Calculated properties

We ran HSE06 on r2SCAN+rVV10 geometries on rutile TiO2 with 2 B for Ti and 1 O vacancy in 16 formula units (lowest arrangement found, stress-free, space group P1) (remark: not checked against measurements) and found that its calculated band gap is 3.70 eV.

When a bilayer of H-MoSTe (S-Mo-Te from the bottom) on MoSe2 in AbA CaC stacking (sites lettered from the bottom, anions in capitals, strained to a common lattice) is calculated with HSE06 on r2SCAN+rVV10 geometries (remark: not checked against measurements), the calculated band gap is 0.84 eV.

We ran DFT-PBEsol on Er-doped rocksalt GaN with 8.33% of the cation sites substituted (no applied stress, one SQS realization with cell contents Ga₄₄Er₄N₄₈) (remark: the same calculation in HSE06 missed its lab check; 4f levels left out) and found that its calculated band gap (counting any defect levels) is 0.56 eV.

We ran HSE06 on r2SCAN+rVV10 geometries on non-polar orthorhombic (Pbcn) Hf0.5Zr0.5O2 with Sc on 6.25% of the cation sites and Ta on 6.25% of the cation sites (stress-free, one quasi-random Hf14Zr14Sc2Ta2O64 cell) (remark: not checked against measurements) and found that its calculated band gap (counting any defect levels) is 5.83 eV.

When wurtzite GaN co-doped with Zn (25% of cation sites) and Zr (25% of cation sites) (no applied stress, one SQS realization with cell contents Ga₂₄Zn₁₂Zr₁₂N₄₈) is calculated with HSE06 on r2SCAN+rVV10 geometries (remark: this method missed its lab check), the calculated band gap (counting any defect levels) is 2.61 eV.

We ran HSE06 on r2SCAN+rVV10 geometries on P42/nmc tetragonal HfO₂, Ba on 3.12% of cation sites, compensating O vacancies on 1.56% of O sites (on a (111) polar-phase template at -3% epitaxial strain, in its own energetically favored orientation, one Hf₃₁BaO₆₃ quasirandom configuration) (remark: not checked against measurements; the tetragonal cell is distorted, and is tetragonal only on average) and found that its calculated band gap (counting any defect levels) is 5.82 eV.

We ran HSE06 on r2SCAN+rVV10 geometries on polar orthorhombic (Pca21) ZrO2 with Gd on 6.25% of the cation sites and compensating vacancies on 1.56% of the O sites ((111) film at -2% biaxial strain, one quasi-random Zr30Gd2O63 cell) (remark: not checked against measurements; the polar phase is strongly distorted; 4f levels left out) and found that its calculated band gap (counting any defect levels) is 5.35 eV.

We ran HSE06 on r2SCAN+rVV10 geometries on layered hexagonal AlN, held flat, with Si substituted on 6.25% of cation sites and 2.08% of cation sites left vacant for charge compensation (no applied stress, one SQS realization with cell contents Al₄₄Si₃N₄₈) (remark: this method missed its lab check) and found that its calculated band gap (counting any defect levels) is 4.54 eV.

When a stack of α-In2Se3 (fourfold side down), α-In2Se3 (fourfold side up) and α-In2Se3 (fourfold side down) (bottom to top) in AbBcA BcAaB AbBcA stacking (registry given bottom first, anions in caps) is calculated with HSE06 on r2SCAN+rVV10 geometries (remark: not checked against measurements), the calculated band gap is 1.20 eV.

When Ge-doped polar orthorhombic ZrO₂ (Pca2₁) with Ge on 6.25% of cation sites (ε = -1% (biaxial), (001) film, Zr₃₀Ge₂O₆₄ SQS supercell, uniform P reversal along the tetragonal-mediated path) is calculated with HSE06 on r2SCAN+rVV10 geometries, the calculated band gap (at the transition state) is 5.61 eV.

We ran DD-PBE0 on r2SCAN+rVV10 geometries on anatase-phase TiO₂ in which 1 La and 1 Ta replace Ti atoms in a cell of 16 formula units (lowest in energy of the arrangements tried, cell shape and volume relaxed, space group C2) (remark: not checked against measurements) and found that its calculated band gap is 3.46 eV.

We ran DFT-r2SCAN on layered hexagonal Zn₀.₆₇Mg₀.₃₃O, held flat, with Sn substituted on 2.08% of cation sites and 2.08% of cation sites left vacant for charge compensation (no applied stress, one SQS realization with cell contents Zn₃₀Mg₁₆SnO₄₈) (remark: the same calculation in HSE06 missed its lab check) and found that its calculated band gap (counting any defect levels) is 1.95 eV.

We ran HSE06 on r2SCAN+rVV10 geometries on anatase TiO₂ co-doped with 2 Sc on Ti and 2 F on O sites per 8 formula units (lowest in energy of the arrangements tried, relaxed to σ_ij = 0, C2/m space group) (remark: not checked against measurements) and found that its calculated band gap is 3.89 eV.

We ran DFT (LDA) on a parallel-stacked SnS₂ (top)/GaSe (bottom) bilayer in the AbbA BcA configuration (stacking order: bottom → top, anions: uppercase, in-plane lattices: strained to match) (remark: not checked against measurements) and found that its calculated band gap is 0.62 eV.

We ran DFT-PBEsol on polar orthorhombic Hf₀.₅Zr₀.₅O₂ (space group 29) with cation-site Al at 6.25% and compensating O vacancies on 1.56% of the O sublattice (on a (001) polar-phase template at +3% epitaxial strain, in its own energetically favored orientation, one Hf₁₅Zr₁₅Al₂O₆₃ quasirandom configuration) (remark: not checked against measurements) and found that its calculated band gap (counting any defect levels) is 3.54 eV.

We ran HSE06 on r2SCAN+rVV10 geometries on polar orthorhombic HfO₂ (space group 29) with cation-site Y at 6.25% and compensating O vacancies on 1.56% of the O sublattice (film orientation (111), -2% biaxial strain, Hf₃₀Y₂O₆₃ simulation cell, one quasi-random structure) (remark: not checked against measurements) and found that its calculated band gap (counting any defect levels) is 4.88 eV.